Calculations on the reaction EtSH → C2H5S* + H* (EtSH = ethanethiol) on pristine Ru(0001) (1.01 nm² supercell) with rev-vdW-DF2//r2SCAN+rVV10 (remark: r2SCAN+rVV10 missed its lab check on barriers) yield an activation barrier relative to the adsorbed state of 0.19 eV and an apparent activation energy relative to the separated reactants of -1.50 eV. Calculations on the etch step (*Si)SiH2Cl → *SiH + SiHCl(g) (SiHCl leaving) on Si(111) capped by a monolayer of H, one on each topmost Si (1.15 nm² surface cell) with r2SCAN+rVV10 (remark: this method missed its lab check on barriers; the products lie above the transition state; the saddle covers only part of the step) yield an activation energy barrier of 1.79 eV and a largest cumulative energy rise from any state to a later one on the reaction and desorption pathway of 2.54 eV. Calculations on the reaction RuCpEt(CO)2 → Ru(C5H5)Et(CO)* + CO (RuCpEt(CO)2 = dicarbonyl(cyclopentadienyl)(ethyl)ruthenium) on a-SiO<sub>2</sub> with an OH site density of 4.1 sites/nm² (1.45 nm² supercell) with r2SCAN+rVV10 (remark: this method missed its lab check on barriers; one patch of a glass that a learned potential made; the slab has a lower form) yield an activation barrier relative to the adsorbed state of 2.42 eV and an apparent activation energy relative to the separated reactants of 1.34 eV. With r2SCAN+rVV10, we obtain for the reaction MoO2Br2 → MoO2Br* + Br* on OH-terminated a-WO<sub>3</sub> (4.1 OH/nm²) as a model for tungsten native oxide (1.46 nm² supercell) (remark: this method missed its lab check on barriers; a lower path may exist; a structure isn't fully relaxed; one patch of a glass that a learned potential made; the saddle may be that of another motion) an activation barrier relative to the adsorbed state of 0.40 eV and an apparent activation energy relative to the separated reactants of -0.39 eV. Calculations on the reaction AsH3(g) → AsH2* + H* (dissociative adsorption; AsH2 goes to the In atom and H to the P atom) at two top atoms that surface each other across a trough (bare In and bare P) on clean InP(110) surface (1.47 nm² supercell) with RPBE//r2SCAN+rVV10 (remark: r2SCAN+rVV10 missed its lab check on barriers) yield an activation energy E<sub>a</sub> measured from the adsorbed state of 0.33 eV, an energy of the transition state with respect to the infinitely separated reactants of 0.24 eV and a backward energy barrier of 0.44 eV. With r2SCAN+rVV10, we obtain for the reaction O-H* + O-Hf(NEtMe)3* → (O)2Hf(NEtMe)2* + HNEtMe (later ligand exchange; following O-H* + Hf(NEtMe)4 → O-Hf(NEtMe)3* + HNEtMe; the grafted Hf is bonded to two O and one OH of the surface) on monoclinic HfO<sub>2</sub>(001) ALD starting surface with 7.6 bridging hydroxyls (OH) per nm² (1.06 nm² surface cell) (remark: this method missed its lab check on barriers) a barrier height of 0.48 eV, a reverse barrier height with respect to the products in their adsorbed state of 1.24 eV and a max(E<sub>j</sub> − E<sub>i</sub>) over all states i and later states j of the reaction path, including the desorbed state of 1.27 eV. With r2SCAN+rVV10, we obtain for the reaction Cl* + H* → HCl(g) (recombinative desorption) at neighbouring atoms of two dimers in one row (Si-Cl and Si-H) on otherwise clean silicon (001) surface with 2×1 periodicity and a single germanium atom immediately below the reaction site (2.36 nm² surface cell) (remark: this method missed its lab check on barriers; no saddle was found) a barrier height of 2.82 eV. With r2SCAN+rVV10, we obtain for the reaction N-Ta(NMe2)4* + NH3 → N-Ta(NH2)(NMe2)3* + HNMe2 (co-reactant's ligand exchange; following N-H* + Ta(NMe2)5 → N-Ta(NMe2)4* + HNMe2; the grafted Ta is bonded to one NH of the surface) on β-Si3N4(0001) with 6.0 NH2 and 6.0 NH per nm² (1.50 nm² cell) (remark: this method missed its lab check on barriers) an E<sub>a</sub> from the adsorbed state of 0.85 eV, a TS energy vs. separated reactants of 0.50 eV, a reverse barrier height with respect to the products in their adsorbed state of 0.79 eV and a max(E<sub>j</sub> − E<sub>i</sub>) over all states i and later states j of the reaction path, including the desorbed state of 0.85 eV.